First-principles data

## hexagonal BN, defect pair of Mg replacing B and H at an interstitial site, at the measured lattice, charge -1, spin 1/2, about Cs symmetry, nucleus: N with 1 H at 1.02 Å, 2 B at 1.44 Å and 1 Mg at 2.17 Å, 3.69 Å from the atom with the most spin
r2SCAN on HSE06 geometries results
remark: this charge is never the stable one; in a test radical the isotropic part was over 25% off the all-electron value
a$_{iso}$(¹⁴N): 9.37 MHz
dipolar hyperfine coupling T of ¹⁴N (A∥ = A$_{iso}$ + 2T): 1.60 MHz

## exchange reaction ScHCl$_2$(g) + AlH$_3$(g) → ScH$_2$Cl(g) + AlH$_2$Cl(g)
PW6B95-D3(BJ)//ωB97X-D3(BJ) results
remark: not checked against measurements
molar reaction enthalpy Δ$_r$H at T = 298 K: 65.9 kJ mol⁻¹

## alpha-quartz SiO$_2$, defect pair of Zr replacing Si and interstitial O, total spin moment of 2 μB in the +2 charge state and 1 μB in the +1 charge state
HISS results
remark: it has rearranged away from the named sites; such values missed their lab check
classical (Franck-Condon) emission energy for radiative electron capture at charge +2: 5.36 eV
vertical optical ionization energy, hole to the valence band, initial charge state +2: 3.61 eV

## CdTe (F-43m), in compression along [111], other stresses relaxed
DFT (r2SCAN) results
strain energy at 12% compressive strain: 78.3 meV/atom
strain energy at 14% compressive strain: 105.4 meV/atom
strain energy at 16% compressive strain: 136.3 meV/atom
strain energy at 18% compressive strain: 170.8 meV/atom
strain energy at 20% compressive strain: 208.8 meV/atom
strain energy at 22% compressive strain: 250.4 meV/atom

## dissociation of adsorbed SiI$_3$N(CH$_3$)$_2$ into adsorbed N(CH$_3$)$_2$ and SiI$_3$ on Si-terminated hexagonal MoSi$_2$(10$\bar{1}$1)
rev-vdW-DF2 results
N-Si bond length in the transition state (breaking bond): 2.65 angstrom
imaginary frequency of the transition state (magnitude, rigid slab): 29 1/cm
Bader charge on the adsorbate in the transition state (net): -0.79 e
ΔE$_{ZPE}$‡ for the forward reaction: -0.04 eV

## B migration (outward) at Al$_3$Ti(110) (Al termination), B coverage 1.4 nm⁻², lowest-energy subsurface site (depth ≤ 2.15 Å) → lowest-energy adsorption site
rev-vdW-DF2 results
remark: not checked against measurements; the highest saddle may be that of a move along the surface
ZPE-corrected barrier minus uncorrected barrier: -0.05 eV

## AlN(10$\bar{1}$0) with NH$_2$ and H coadsorbed one per site on all first-layer Al and N atoms respectively, band of the N-H stretch of hydrogen-bonded NH bonded to three Al (one mode per cell) at the reacting site before the step N-H* + N-Hf(NH2)3* → (N)2Hf(NH2)2* + NH3 (earlier: HfCl4 binds at N-H and loses Cl as HCl, then NH3 replaces the grafted group's Cl with NH2, releasing HCl (three times)), cell covering 0.9 square nanometres
r2SCAN+rVV10 results
remark: not checked against measurements
IR intensity per cell with the field normal to the surface: 22 km/mol

## Ti$_2$AlN (P6$_3$/mmc, no. 194), Zn diffusion by exchange with a vacancy, substitutional on the Al site, paired with V_Al
PBEsol on r2SCAN geometries results
remark: not checked against measurements
solute–vacancy binding enthalpy at 0 K (positive when the pair is bound): -0.05 eV